First-principles data

compound; symmetry; case; functional; remark; result
second intermediate in the aqueous cleavage of the Si-Si bond of SiF-Si at a corner of a ten-atom cage cut from silicon and capped with H, as on a (111) face (a cluster model of silicon) by OH⁻; -; "3 further explicit waters, etchant at 1 mol/L, associative path; at this point: with the bond broken and a new group on the center"; ωB97M-V/SMD//B3LYP-D4; -; "intrinsic atomic orbital charge on the central Si 1.11 e; intrinsic atomic orbital charge on the leaving Si -0.28 e; Si-O Wiberg bond order (new bond) 0.79"
amorphous SiO₂ with 4.1 OH/nm²; -; "(ethylcyclopentadienyl)(pyrrolyl)ruthenium adsorbed on a full inhibitor layer of acetic acid (bound by AcOH + OH* → C2H3O2* + H2O; 3.4 per nm²), less one molecule per cell,, supercell area 1.45 nm², p_gas = 10 Pa"; transition-state theory on ωB97M-V//r2SCAN+rVV10; "not checked against measurements; one patch of a glass that a learned potential made; the slab has a lower form; with estimated vibrations"; log10 of the equilibrium fractional coverage by the intact molecule, ignoring reactions (250 °C) -4.8
SiH2(NMe2)2 adsorbed on Si0.5Ge0.5(100)-(2×1), with one H on each dimer atom; -; molecular adsorption, coverage 0.82 nm⁻²; r2SCAN+rVV10; one random arrangement of the alloy; "net Bader charge on the adsorbate -0.01 e; vacuum level shift on adsorption -0.30 eV"
cubic SiC (3C, F-43m) doped with 4.5×10²⁰ cm⁻³ Sb (0.926% of the Si sites); -; regularly spaced neutral dopants, constrained to the pristine r2SCAN cell; DFT-r2SCAN; not checked against measurements; change from spin-orbit coupling in the Fermi level's depth in the band (undoped host with as many electrons in rigid bands) -0.001 eV
cubic AsIn₄P₃; P4̄3m; point defect Cuᵢ, chemically ordered alloy; HSE06 + a hydrogenic model with r2SCAN's band mass; "a lower state may be missing; less sure for a partly filled d or f shell; this method missed its lab check"; "transition level above valence band (+1/0) 1.15 eV; transition level below conduction band (+1/0) 0.00 eV"
Ti5Ge3; P63/mcm; r2SCAN structure; DFT-PBEsol; -; mean Fermi velocity 2.52 ×10⁵ m/s
ScSi; Cmcm; Si vacancy; r2SCAN + defect scattering theory; "not checked against measurements; it's magnetic in only some functionals"; "residual resistivity in the dilute limit (averaged over directions) 47.7 μΩ cm per at.%; residual resistivity in the dilute limit (along a) 84.7 μΩ cm per at.%; residual resistivity in the dilute limit (along b) 47.8 μΩ cm per at.%; residual resistivity in the dilute limit (along c) 10.5 μΩ cm per at.%"
sinoite (N₂OSi₂); -; N_O-Hᵢ pair, charge state 0; DFT-r2SCAN; such values missed their lab check; "initial-state N 1s binding-energy shift from the perfect crystal (one atom 0.5 Å from the defect's centre) -0.10 eV; initial-state N 1s binding-energy shift from the perfect crystal (mean over 2 atoms 2.6 Å from the defect's centre) -0.04 eV; initial-state N 1s binding-energy shift from the perfect crystal (mean over 2 atoms 3.1 Å from the defect's centre) -0.02 eV; initial-state N 1s binding-energy shift from the perfect crystal (mean over 2 atoms 3.2 Å from the defect's centre) -0.07 eV; initial-state O 1s binding-energy shift from the perfect crystal (one atom 3.3 Å from the defect's centre) 0.12 eV; initial-state N 1s binding-energy shift from the perfect crystal (mean over 2 atoms 3.6 Å from the defect's centre) 0.04 eV"
amorphous In-Zn oxide (In:Zn = 5:1); -; "O atom (bonded to 4 In; to 3 In without the defect; 2.70 Å from the defect) at an O vacancy (charge +2; the missing O was bonded to 4 In; nearest metals In at 2.1 Å, In at 2.2 Å, In at 2.4 Å, In at 2.8 Å and In at 3.6 Å)"; DFT-r2SCAN; "such values missed their lab check; a learned potential made the glass"; "quadrupole coupling C_Q of ¹⁷O 4.05 MHz; field-gradient asymmetry η 0.74"
two-step (AB) thermal ALD of Mo on single-crystal Mo(321), A = MoO₂I₂, B = HCOOH; -; doses: 10 Pa for 2 s then 100 Pa for 10 s, with 5 s purges; a mean-field microkinetic model on optB88-vdW//rev-vdW-DF2 (worse than guessing on published processes); "this model missed its lab check; every site acts as a step edge in the model; saturation is unsure, as dense layers rebuild the surface; no growth of Mo, with solid MoO2 favoured; that may be false, as this functional puts deposition too far uphill"; "net Mo growth per cycle (100 °C) 0.00 atoms/nm²; net Mo growth per cycle (400 °C) 0.00 atoms/nm²"
rhombohedral GaInO₄Zn; R3m; point defect Ti_Ga, orientationally averaged, ordered configuration, 1×10²⁰ cm⁻³ defects in the +1 charge state, without scattering by free carriers; HSE06 (partly with r2SCAN force constants) + T-matrix and Boltzmann transport; "the same calculation in r2SCAN missed its lab check on dopants that give free carriers; the defect's scattering is probably a little low; the real, disordered material conducts heat much less well"; "lattice thermal conductivity at 300 K (free paths limited by boundaries to 20 nm) 5.70 W/(m K); lattice thermal conductivity at 300 K (free paths limited by boundaries to 100 nm) 10.3 W/(m K); lattice thermal conductivity at 300 K (free paths limited by boundaries to 1000 nm) 17.6 W/(m K)"
monoclinic O₂Zr; -; Nb_Zr-Hᵢ pair, charge -1, C1 symmetry, local vibrational mode: the 2nd highest of 3; DFT-r2SCAN; -; "harmonic wavenumber 1223 cm-1; harmonic wavenumber (D in place of the defect's H) 890 cm-1"
the gas-phase abstraction HfCl4 + SiCl3 → HfCl3 + SiCl4; -; -; transition-state theory with Eckart tunneling on ωB97M-V//ωB97X-D3(BJ); "not checked against measurements; strong spin-orbit coupling is left out"; "log10 of the rate constant in cm³ molecule⁻¹ s⁻¹ (100 °C, high-pressure limit) -19.7; log10 of the rate constant in cm³ molecule⁻¹ s⁻¹ (200 °C, high-pressure limit) -18.7; log10 of the rate constant in cm³ molecule⁻¹ s⁻¹ (300 °C, high-pressure limit) -18.0; log10 of the rate constant in cm³ molecule⁻¹ s⁻¹ (400 °C, high-pressure limit) -17.5"
polar orthorhombic (Pca21) ZrO2 with Gd on 6.25% of the cation sites and compensating vacancies on 1.56% of the O sites; -; (001) film at -2% biaxial strain, one quasi-random Zr30Gd2O63 cell, single domain, axis 1 the long one and 3 along the polarization as counted from fluorite; DFT-PBEsol; not checked against measurements; "elastic constant C44 64 GPa; elastic constant C55 77 GPa; elastic constant C66 117 GPa"
Si-terminated tetragonal WSi₂(112) with one W atom 5.1 Å below the surface replaced by Ag; -; -; r2SCAN+rVV10 on rescaled rev-vdW-DF2 geometries; the same calculation in rev-vdW-DF2 missed its lab check on pure metals; substitution energy (Ag taken from solid Ag, W returned to solid W) 3.58 eV
(411) twin boundary in rutile TiO2; -; -; DFT-r2SCAN; "may depend on the cell's size; a lower structure may exist; the boundary is a wide layer"; "shortest O-O distance 2.40 Å; shortest O-Ti distance 1.75 Å; shortest Ti-Ti distance 2.80 Å"
P42/nmc-phase ZrO₂ whose cation sites are 6.25% Sc and whose O sites are 1.56% vacant, the vacancies compensating the dopant; -; Zr₃₀Sc₂O₆₃ SQS supercell, one configuration, matched to the polar phase's (111) plane at -1% biaxial strain, own lowest-energy orientation; r2SCAN+rVV10; -; "effective coordination number of Sc 6.3; mean bond length of Sc 2.146 Å; effective coordination number of Zr 6.8; mean bond length of Zr 2.156 Å; effective coordination number of O 3.4; mean bond length of O 2.155 Å"
an N dangling bond (backed by two Si and one Ga) near the interface of Si3N4 on the polar faces of Al0.25Ga0.75N; -; 1.1 Å into the amorphous Si3N4 from interface 1, the metal face, (0001), of Al0.25Ga0.75N against Si3N4, total charge 0, reaction: N• + H2 → N-H + H; RPBE; "one path at one site in one model; the released atom ends up bonded, not free; not checked against measurements"; "energy of the initial state relative to the neutral dangling bond alone and H2 in the gas 2.19 eV; energy of the final state relative to the neutral dangling bond alone and H2 in the gas 0.54 eV; reaction energy from separated reactants to separated products 0.86 eV"
WCl adsorbed on the W (110) facet; -; -; optB88-vdW//rev-vdW-DF2; "the same calculation in rev-vdW-DF2 missed its lab check; some starts fell apart, so it may be short-lived"; formation energy (against W(s), HCl(g) and H2(g)) -0.79 eV
aqueous conversion of [FeCl2(OH)(H2O)]⁻ (distorted tetrahedral, quintet) to [FeCl2(OH)]⁻ (trigonal planar, quintet); -; reaction balanced with liquid water; r2SCAN-D4/SMD//B3LYP-D4 with no outer waters; not checked against measurements; standard Gibbs energy change at 25 °C -2.0 kJ/mol
hydroxylated α-Al₂O₃(0001) (15.3 bridging OH/nm²); -; Ga atom (bonded to Cl, and to O of the surface) of intact adsorbed GaCl, areal coverage of 0.73 per square nanometer; PBEsol ΔSCF on r2SCAN+rVV10 geometries; "its lab check passed, but had no case like this; partly dissociated, with a bond stretched by over 18%; its calibration, in a metal, may not carry over"; core-level Ga 2p3/2 binding energy (from the vacuum level of the adsorbate-free surface, calibrated to one measured line) 1121.52 eV
gaseous Mo(C6H6)(CO)2; -; name: (benzene)dicarbonylmolybdenum; ωB97M-V//ωB97X-D3(BJ); -; ground-state spin multiplicity 1
clean m-HfO₂(1̄11); -; "Si atom (in C4H12NSi; bonded to 2 H and N, and to O of the surface) of reacted SiH2(NHtBu)2 (split into C4H12NSi (on Hf and O) and C4H10N (on Hf)), areal coverage of 0.76 per square nanometer"; HSE06 ΔSCF on r2SCAN+rVV10 geometries; "its lab check passed, but had no case like this; other products may be lower"; core-level Si 2p3/2 binding energy (from the vacuum level of the adsorbate-free surface, calibrated to one measured line) 107.21 eV
zinc-blende InP; F4̄3m; point defect Ge_P; DD-RSH-CAM; "a charge may not be stable; this method missed its lab check"; highest stable charge 1 e
gaseous V(SiMe3)Cl3; -; -; ωB97M-V//PBE0-D3(BJ); -; ground-state spin multiplicity 2
Si-O bond-breaking reaction between the SiON model cluster Si(NHSiH₃)(OSiH₃)(OH)-OSiH₃ and water in aqueous solution; -; associative reaction in pure water with 3 more waters included explicitly; r2SCAN-D4/SMD//B3LYP-D4; "this method missed its lab check; in ωB97M-V/SMD it lies below a neighboring minimum, so is no barrier from that side"; "Gibbs energy of the first transition state relative to the separated reactants (Si-O forms, 25 °C) 45.6 kJ/mol; Gibbs energy of the second transition state relative to the separated reactants (H transfer, 25 °C) 64.8 kJ/mol; Gibbs energy of the third transition state relative to the separated reactants (H transfer, 25 °C) 65.6 kJ/mol; Gibbs energy of the fourth transition state relative to the separated reactants (Si-O breaks, 25 °C) 69.0 kJ/mol"
one H adatom on a bare (001)-oriented surface of the tetragonal W₂N polymorph with the β-Mo₂N crystal structure; -; -; transition-state theory on r2SCAN+rVV10 with rev-vdW-DF2's prefactor; "this method missed its lab check on barriers; the slab's magnetism may be an artefact; the surface is metastable, as it has a lower form"; "rate per path of hopping in the easiest direction (25 °C) 3e+07 s⁻¹; rate per path of hopping in the easiest direction (100 °C) 4e+08 s⁻¹; rate per path of hopping in the easiest direction (250 °C) 8e+09 s⁻¹; rate per path of hopping in the easiest direction (400 °C) 4.3e+10 s⁻¹"
Pt(111) with 0.9 Cl per nm² on its terrace; -; etch step *Pt + *Cl → PtCl(g) (the Pt is an adatom, and takes Cl from the terrace), 1.07 nm² cell; rev-vdW-DF2//r2SCAN+rVV10; "not checked against measurements; its electronic state is in doubt"; "reaction energy (to the adsorbed products, before desorption) -0.45 eV; reaction energy (to the adsorbed product in its lowest form found) -0.68 eV"
gas-phase dissociative ionization e⁻ + RhMe → Rh⁺ + CH3 + 2 e⁻; -; -; B2GP-PLYP-D3(BJ)//ωB97X-D3(BJ); "not checked against measurements; a ground state's spin is unsure; an atom's spin-orbit lowering may be too small"; thermochemical threshold energy at 0 K 9.72 eV
the gas-phase dissociation SiHF2Cl⁻ → SiF2Cl⁻ + H; -; -; ωB97M-V//ωB97X-D3(BJ); "not checked against measurements; the ion is at best metastable"; dissociation energy at 0 K 1.20 eV
bare NiAl(110); -; "I atom (bonded to Ti, and to Ni of the surface; one of 2 alike) of intact adsorbed TiI4, coverage 1.08 per nm²"; PBEsol ΔSCF on r2SCAN+rVV10 geometries; "its lab check passed, but had no case like this; at best metastable, as a reacted form is lower"; core-level I 3d5/2 binding energy (from the Fermi level, calibrated to one measured line) 619.71 eV
gaseous Rh(OH)3⁻; -; doublet, anion of: trihydroxorhodium; ωB97X-D3(BJ); -; "shortest Rh-O distance (center to ligand) 1.949 Å; longest Rh-O distance (center to ligand) 1.985 Å; smallest O-Rh-O angle 93 degrees; largest O-Rh-O angle 175 degrees"